Calculated properties

[r2SCAN meta-GGA] orthorhombic YSc3Ga2 (Immm, No. 71): saturation magnetization = 0.11 T, Fermi-level spin polarization = -1 %
[r2SCAN meta-GGA] Fe5Ni5Cu2 (C2/m): saturation magnetization = 1.55 T, Fermi-level spin polarization = -54 %